Formula; Case; Method; Remark; Result
methylated amorphous SiO2 (a model of SiOCH), with 2.8 Si-CH3 and 1.4 OH per nm², carrying the product of O-H* + CoCp(CO)2 → O-Co(CO)2* + CpH; reaction Co(CO)2* + H2 → Co(CO)(H2)* + CO (with the co-reactant's H-H bond parted), 1.45 nm² cell; r²SCAN+rVV10; "not checked against measurements; a structure isn't fully relaxed; one patch of a glass that a learned potential made; the slab may have a lower form"; E(separated products) − E(separated reactants) 1.21 eV
m-HfO2(-111) with surface hydroxyls present as bridging OH (2.3 nm⁻²) and terminal OH (2.3 nm⁻²); "reaction O-[C3H9Si]* + Ru(EtCp)2 → O-Ru(EtCp)* + [C3H9Si]EtCp (Ru(EtCp)2 = bis(ethylcyclopentadienyl)ruthenium) at a full inhibitor layer of (dimethylamino)trimethylsilane (bound by SiMe3(NMe2) + H* → SiC3H9* + C2H7N; 3.1 per nm²), 1.31 nm² cell"; optB88-vdW//r²SCAN+rVV10; "not checked against measurements; from a constrained structure, not a true saddle"; apparent barrier (transition state vs. separated reactants) 5.15 eV
TiN (100), bare; "reaction C2H5S* + H2 → EtSH + H* at a full inhibitor layer of ethanethiol (bound by EtSH → C2H5S* + ½ H2; 5.0 per nm²), 1.78 nm² cell, gas at 10 Pa"; transition-state theory on optB88-vdW//r²SCAN+rVV10; "r2SCAN+rVV10 missed its lab check on layers' densities and losses; from a constrained structure, not a true saddle; the loss may only thin the layer; with estimated vibrations"; "base-10 logarithm of the per-site net rate in s⁻¹ at 150 °C, assuming no competing reactions -12.7; base-10 logarithm of the per-site net rate in s⁻¹ at 250 °C, assuming no competing reactions -8.9; base-10 logarithm of the per-site net rate in s⁻¹ at 350 °C, assuming no competing reactions -6.4; base-10 logarithm of the per-site net rate in s⁻¹ at 450 °C, assuming no competing reactions -4.6"
bare Ru(0001); "triisobutylaluminium adsorbed on a full inhibitor layer of aniline (bound by aniline → C6H6N* + ½ H2; 1.9 per nm²), 1.57 nm² cell"; transition-state theory on optB88-vdW//r²SCAN+rVV10; "not checked against measurements; with estimated vibrations"; "molecular desorption activation energy from the local Arrhenius slope at 250 °C 2.11 eV; log10 of the first-order rate constant for molecular desorption in s⁻¹ at 150 °C -5.6; log10 of the first-order rate constant for molecular desorption in s⁻¹ at 250 °C -0.8; log10 of the first-order rate constant for molecular desorption in s⁻¹ at 350 °C 2.4"
bare W(110) surface; "(cyclopentadienyl)tris(dimethylamido)hafnium adsorbed on a full inhibitor layer of butanethiol (bound by BuSH → C4H9S* + ½ H2; 6.1 per nm²), less one molecule per cell,, 1.48 nm² cell"; optB88-vdW//r²SCAN+rVV10; "not checked against measurements; the reference layer relaxed to a lower form"; non-dissociative adsorption energy (negative if bound) -0.84 eV
bare Cu(111) surface; "reaction [C2H3O2]* + CoCp(CO)2 → [C2H3O2]Co(C5H5)(CO)* + CO (CoCp(CO)2 = dicarbonyl(cyclopentadienyl)cobalt) at a full inhibitor layer of acetic acid (bound by AcOH → C2H3O2* + ½ H2; 6.7 per nm²), 1.48 nm² cell"; optB88-vdW//r²SCAN+rVV10; not checked against measurements; "reaction energy from the separated reactants to the adsorbed products 0.96 eV; E(separated products) − E(separated reactants) 1.15 eV"